Calculated properties

1T-vanadium diselenide in P-3m1, trigonal was studied in rVV10, where its magnetic moment equals 0.26 μB/atom.
Within r2SCAN, Bi1 Fe1 O4 in Cmmm, orthorhombic is found to have a magnetic moment of 0.82 μB/atom.